Computed values

Ge$_6$Mn$_6$Zr [No. 191] was studied in r2SCAN + spin-orbit coupling, where its m$_L$(Mn) with spins along the c direction equals 0.022 μB and its Mn orbital moment for magnetization along the a axis equals 0.019 μB.

Within r2SCAN meta-GGA, HfPN3 [C2/c] is found to have an electron-polaron mass m$_{pol}$ of 1.3 m0.